Task: estimate the r²SCAN result for ZnF2 [Pnma, #62].
Answer: density 4.73 g/cm3, ΔE vs. competing phases 44 meV atom⁻¹ and E_coh per atom 3.62 eV/atom
Experimentally, ZnF2 (P42/mnm) has a cohesive energy of 3.63 eV per atom (heats of formation). Experimentally, ZnF2 (tetragonal, P42/mnm) has a density of 4.84 g/cm³.

Task: estimate the r²SCAN result for Li2PbO2 [I4/mmm, #139].
Answer: net spin moment 0.00 μ_B/atom